{"formula": "GeSi6C7", "sg": "I-4m2", "xc": "DFT (PBE)", "atomic volume [Å³/atom]": 10.7}